First-principles data

[GGA-PBEsol] Mg2Hg2ZnS5 (space group Cm), tellurium replacing sulfur (Te_S) (next to 2 Hg, 1 Mg and 1 Zn), 1 in every 15 substituted: energy of substitution = 0.81 eV
[r²SCAN] CoAgCu (space group C2/m): DOS within ~0.2 eV of EF = 0.520 states/eV per atom, spin polarisation in the vicinity of the Fermi level = -52.95 %, largest single-site spin moment (m_max) = 1.953 μB
[HSE] Ca3Sn (space group P6_3/mmc), (10-11)-oriented surface, 8.2 Å thick layer: theoretical Eg = 0.00 eV
[MACE-MPA-0 (machine-learned potential)] NiAu4Ag (space group P4/mmm): C44 = 40.64 GPa, Poisson's ratio νH in the Hill approximation = 0.393, polycrystalline P-wave velocity = 3.224 km/s, polycrystalline shear wave velocity = 1.353 km/s, θD^el = 177.8 K